{"formula": "NaBrI6", "sg": "No. 166", "xc": "DD-RSH-CAM", "calculated band gap [eV]": 2.33}
{"formula": "TiAg", "sg": "Fd-3m", "xc": "HSE12s", "calculated band gap [eV]": 0.00}